Computed values

* GaMnInBr6 (No. 149): MS2 direction-averaged hole mass m_h (harmonic mean) 0.631 m_e, max. atomic spin moment m_s 4.365 Bohr magnetons
* NbLu2LiO6 (No. 14), +0.8% (010) biaxial strain: DFT-HSE06 (remark: doubtful) direction-averaged hole mass m_h (harmonic mean) 2.246 m_e